crystal  space group  case  method  remark  result  expt.
trigonal Rh9Ta2Zr  P-3m1, trigonal  ε_[11-20] = -2%, uniaxial  r2SCAN+SOC  -  calculated bandgap energy 0.00 eV  -
orthorhombic SnHgAg2Se2Te2  Fmm2, orthorhombic  -  PBEsol  -  formation energy -0.14 eV atom⁻¹  -
triclinic In2Si2S3O3  P1, triclinic  uniaxial strain ∥ [001]: +2%, transverse dimensions constant  HSE06  -  lowest Γ-point phonon frequency excluding acoustic modes (imaginary reported as negative) 57.32 cm-1  -
tetragonal SnIn2ZnN4  I-4, tetragonal  -  PET-MAD-S 1.6+D3(BJ) (machine-learned potential)  -  volume 14.4 Å³ per atom  -
hexagonal Fr3TeS  P-6, hexagonal  -  r2SCAN+rVV10  -  formation energy -1.18 eV atom⁻¹  -
tetragonal Mg2NaRbAs2  P4mm, tetragonal  -  PBEsol  -  formation energy -0.62 eV atom⁻¹  -
Ti3Zn2In  Cmmm  -  LDA  -  net magnetization 0.00 Bohr magnetons per atom  -
monoclinic ZnHgCd2Se4  Cm, monoclinic  (001) plane strained biaxially by -1.6%  HSE06  -  a-axis lattice constant 13.94 Å; unit-cell edge length b 4.196 Å; lattice parameter c 7.516 Å; D_calc 6.165 g/cm³; average nearest-neighbor distance 2.556 Å; min. Hg–1NN distance 2.642 Å  -
rhombohedral BiSb3SeTe5  R3m, rhombohedral  -  r2SCAN+D3(BJ)-ATM  -  electron band mass 0.12 m₀  -
monoclinic GaInCs2Se4  C2, monoclinic  -  r2SCAN  -  electron band mass 0.31 m₀  -
HgTlInSnBr4  Cm  -  r2SCAN  -  electron band mass 0.35 m₀  -
Rb2PtP2  Cmcm  -  PET-OMAD-S (machine-learned potential)  -  formation energy -0.53 eV atom⁻¹  -
Hf3ScTi4As4  I4mm  -  r2SCAN  -  DOS near E_F (about ±0.4 eV) 0.522 states/eV per atom  -
tetragonal In5AlNi2Ir4  I4/mmm, tetragonal  -  PBEsol  -  volume 15.5 Å³ per atom  -
tetragonal Al3Rh  P4/nmm, tetragonal  -  r2SCAN  doubtful  a-axis lattice constant 2.905 Å; lattice parameter c 14.10 Å; mean distance d_avg of the 12 nearest atoms from the Rh site 2.676 Å  -
cubic Na3Sb  Fm-3m  -1% uniaxial strain along [001]  HSE06  -  D_calc 3.063 g/cm³; average nearest-neighbor distance 3.226 Å; min. Sb–1NN distance 3.226 Å; maximum first-shell Sb–neighbour separation r_max 3.226 Å; mean transverse strain ε_trans 0.447 %  unstrained Na3Sb (Na3As type, P63/mmc): density 2.69 g/cm³ (X-ray density)
orthorhombic ZrMo2N  Cmmm, orthorhombic  at the lattice parameters of Hf2ZrN  HSE06  -  DOS near E_F (about ±0.2 eV) 0.781 states/eV per atom; average v_F 3.289 10⁵ m/s  -
monoclinic Al2Sr3As4  C2/c, monoclinic  (100) plane strained biaxially by -0.75%  DD-PBE0  -  calculated direct band gap 1.786 eV  -
tetragonal GaCuPt2  I4/mmm, tetragonal  -  PET-OMAD-S (machine-learned potential)  -  B_0 199 GPa  -
V2NAs  P63/mmc  -  HSE06  -  formation energy -0.80 eV atom⁻¹  -
Ba2Ag2SeTeBr2  P4mm  -  r2SCAN  -  calculated direct band gap 1.418 eV  -
CsRb5Au2Br4  C2/m  -1.5% biaxial strain in the (001) plane, other dimensions held  evGW@r2SCAN  -  calculated bandgap energy 5.97 eV  -
Heusler MgInPd2  -  -  PBEsol  -  electron-phonon resistivity at 300 K 6.3 μΩ·cm  -
tetragonal AuO  P42/mmc, tetragonal  -  MS-B86bl  -  DOS near E_F (about ±0.2 eV) 0.362 states/eV per atom; average v_F 4.386 10⁵ m/s  -